PET-OMat-S+D3(BJ) (machine-learned potential) predicts that Ge2SnSiO8 (space group Pm) (-1% biaxial strain in the (001) plane) has an E_strained − E_unstrained of 2.132 meV atom⁻¹ and an average in-plane stress (tensile positive) of -3.518 GPa. PET-MAD-S 1.6 (machine-learned potential) predicts that Ti2MoNbRu4 (space group Pmmm) (-1.2% biaxial strain in the (100) plane) has an E_strained − E_unstrained of 4.233 meV atom⁻¹ and an average in-plane stress (tensile positive) of -3.703 GPa. non-SCC DFTB (tight binding) predicts that SiO2 (space group Pna21) (+1.6% uniaxial strain along [001]) has an E_strained − E_unstrained of 0.817 meV atom⁻¹ and a uniaxial stress σ (positive in tension) of 1.181 GPa. DFT (PBE) predicts that niobium mononitride (space group I41md) (+2% biaxial strain in the (100) plane) has an E_strained − E_unstrained of 18.71 meV atom⁻¹ and an average in-plane stress (tensile positive) of 13.46 GPa. DFT (PBEsol) gives Sn2SeTe (space group Cm) (+1.5% uniaxial strain along [001]) an E_strained − E_unstrained of 1.044 meV atom⁻¹ and a uniaxial stress σ (positive in tension) of 0.839 GPa. PET-OMat-S+D3(BJ) (machine-learned potential) predicts that a freestanding sheet of BiSbSe2Te (+1.5% biaxial strain in its plane) has an E_strained − E_unstrained of 2.759 meV atom⁻¹ and an average in-plane stress (tensile positive) of 0.985 N/m. DFT (PBEsol) predicts that BAl3As4 (space group Amm2) (+3% biaxial strain in the (100) plane, other dimensions held) has an E_strained − E_unstrained of 22.02 meV atom⁻¹ and an average in-plane stress (tensile positive) of 5.386 GPa. MACE-MPA-0 (machine-learned potential) predicts that wurtzite aluminium phosphide (space group P63mc) (+1% biaxial strain in the (0001) plane) has an E_strained − E_unstrained of 2.457 meV atom⁻¹ and an average in-plane stress (tensile positive) of 1.869 GPa. DFT-LDA gives Sr2CuO4 (space group I4/mmm) (-3% uniaxial strain along [001]) an E_strained − E_unstrained of 9.149 meV atom⁻¹ and a uniaxial stress σ (positive in tension) of -7.886 GPa. r²SCAN+D3(BJ) predicts that ordered Mo0.75W0.25S2 (space group Imm2) (-2% biaxial strain in the (010) plane) has an E_strained − E_unstrained of 14.16 meV atom⁻¹ and an average in-plane stress (tensile positive) of -6.371 GPa. SevenNet-l3i5 (machine-learned potential) gives NdAlGe (space group I41md) (+2.4% biaxial strain in the (001) plane, other dimensions held) an E_strained − E_unstrained of 13.35 meV atom⁻¹ and an average in-plane stress (tensile positive) of 3.779 GPa. DFT (PBEsol) predicts that 2H-germanium (-2.25% uniaxial strain along [11-20]) has an E_strained − E_unstrained of 4.918 meV atom⁻¹ and a uniaxial stress σ (positive in tension) of -2.971 GPa. vdW-DF-cx gives Li5TaO5 (space group C2/m) (-0.75% uniaxial strain along [100]) an E_strained − E_unstrained of 0.268 meV atom⁻¹ and a uniaxial stress σ (positive in tension) of -1.137 GPa. RPBE gives ordered NiGe0.5Si0.5 (space group Pmc21) (-3.6% uniaxial strain along [100]) (remark: doubtful: it includes the strain energy of another functional's geometry) an E_strained − E_unstrained of 4.112 meV atom⁻¹. DFT (PBE) predicts that ordered Hg0.375Zn0.625S (space group P3m1) (+2% biaxial strain in the (0001) plane) has an E_strained − E_unstrained of 5.446 meV atom⁻¹ and an average in-plane stress (tensile positive) of 2.033 GPa. Stillinger-Weber (force field) gives zinc-blende gallium(III) nitride (space group F-43m) (+0.8% biaxial strain in the (001) plane) an E_strained − E_unstrained of 1.486 meV atom⁻¹ and an average in-plane stress (tensile positive) of 2.578 GPa. DFT-LDA predicts that ZrSn2GeSi2N8 (space group Pm) (-4.5% uniaxial strain along [001]) has an E_strained − E_unstrained of 3.777 meV atom⁻¹ and a uniaxial stress σ (positive in tension) of -1.448 GPa. DFT (PBEsol) gives Ga6As3PSb2 (space group P1) (+3% biaxial strain in the (001) plane) an E_strained − E_unstrained of 17.56 meV atom⁻¹ and an average in-plane stress (tensile positive) of 3.838 GPa. DFT (PBE) predicts that ordered K0.5Li0.5NbO3 (space group R3m) (+0.8% biaxial strain in the (0001) plane) has an E_strained − E_unstrained of 0.835 meV atom⁻¹ and an average in-plane stress (tensile positive) of 0.942 GPa. PBE+D3(BJ) gives NbWS3Se (space group C2/m) (-0.75% biaxial strain in the (100) plane) an E_strained − E_unstrained of 1.753 meV atom⁻¹ and an average in-plane stress (tensile positive) of -1.784 GPa. MACE-MPA-0 (machine-learned potential) gives rock-salt titanium monocarbide (space group Fm-3m) (+1% uniaxial strain along [001]) an E_strained − E_unstrained of 1.734 meV atom⁻¹ and a uniaxial stress σ (positive in tension) of 5.381 GPa. PET-MAD-S 1.6+D3(BJ) (machine-learned potential) predicts that GeSi2N4 (space group Cc) (-1.6% uniaxial strain along [010]) has an E_strained − E_unstrained of 3.020 meV atom⁻¹ and a uniaxial stress σ (positive in tension) of -5.953 GPa. MACE-MPA-0 (machine-learned potential) predicts that TaTiRu2 (space group P4/mmm) (+1.5% shear strain between [110] and [001]) has an E_strained − E_unstrained of 0.731 meV atom⁻¹ and a tangential stress of 1.032 GPa. PET-OMat-S (machine-learned potential) predicts that ordered FeGe1.5Si0.5 (space group Fmm2) (+1.5% shear strain between [001] and [010]) has an E_strained − E_unstrained of 0.986 meV atom⁻¹ and a tangential stress of 1.536 GPa. MACE-MPA-0 (machine-learned potential) gives Mn2FePtNi4 (space group Pmm2) (+3% biaxial strain in the (010) plane) an E_strained − E_unstrained of 15.35 meV atom⁻¹ and an average in-plane stress (tensile positive) of 6.015 GPa. GFN1-xTB (tight binding) gives Ti4CN3 (space group Pmmm) (+4.5% biaxial strain in the (001) plane, other dimensions held) an E_strained − E_unstrained of 62.95 meV atom⁻¹ and an average in-plane stress (tensile positive) of 20.56 GPa. SevenNet-0 (machine-learned potential) gives Tl2MnGeTe4 (space group I-42m) (-2.4% biaxial strain in the (001) plane) an E_strained − E_unstrained of 4.060 meV atom⁻¹ and an average in-plane stress (tensile positive) of -0.849 GPa. PBE+D3(BJ) predicts that ordered SnS1.5Se0.5 (space group P3m1) (+2% biaxial strain in the (0001) plane, other dimensions held) has an E_strained − E_unstrained of 7.810 meV atom⁻¹ and an average in-plane stress (tensile positive) of 2.789 GPa. PET-OMat-S (machine-learned potential) gives ε-tantalum mononitride (space group P-62m) (+1.5% biaxial strain in the (10-10) plane, other dimensions held) an E_strained − E_unstrained of 11.90 meV atom⁻¹ and an average in-plane stress (tensile positive) of 10.58 GPa. r2SCAN meta-GGA predicts that ordered ZnS0.5Se0.5 (space group P3m1) (+2% biaxial strain in the (0001) plane, other dimensions held) has an E_strained − E_unstrained of 7.593 meV atom⁻¹ and an average in-plane stress (tensile positive) of 3.155 GPa. SevenNet-l3i5 (machine-learned potential) predicts that SrLa2Cu2O6 (space group I4/mmm) (-3% uniaxial strain along [100]) has an E_strained − E_unstrained of 7.654 meV atom⁻¹ and a uniaxial stress σ (positive in tension) of -6.207 GPa. PET-OMAD-S (machine-learned potential) gives Ba2TiSnO6 (space group P4mm) (+1% biaxial strain in the (001) plane) an E_strained − E_unstrained of 2.460 meV atom⁻¹ and an average in-plane stress (tensile positive) of 2.891 GPa.